Computed values

Crystal; Case; Theory; Remark; Result
bare β-Ga2O3(010); ordered monolayer of the amine C18H39N (R-NH2 → RNH2*, R = octadecyl), 1.46 molecules per nm², 1 per cell; rev-vdW-DF2; "this kind of calculation missed its lab check; such changes were mostly too negative"; change in work function on coating (the step in the vacuum level, with no band bending) -1.02 eV
clean rhodium (111) surface; ordered monolayer of the alcohol C4H10O (R-OH → RO* + ½ H2, R = butyl), 4.02 × 10¹⁴ molecules/cm², 1 per cell; BEEF-vdW on rev-vdW-DF2 geometries; "this kind of calculation missed its lab check; such changes were mostly too negative"; change in work function on coating -1.86 eV
clean copper (100) surface; ordered monolayer of the carboxylic acid C12H25NO2 (R-COOH → RCOO* + ½ H2, R = 11-aminoundecyl), 5.26 × 10¹⁴ molecules/cm², 2 per cell; optB88-vdW on rev-vdW-DF2 geometries; "this kind of calculation missed its lab check; such changes were mostly too negative; noisy by about 0.05 eV"; change in work function on coating -1.72 eV
clean tantalum (110) surface; ordered monolayer of the alkyne C8H6 (R-C≡CH → RCC* + ½ H2, R = phenyl), 5.21 × 10¹⁴ molecules/cm², 2 per cell; rev-vdW-DF2; "this kind of calculation missed its lab check; such changes were mostly too negative"; change in work function on coating -0.85 eV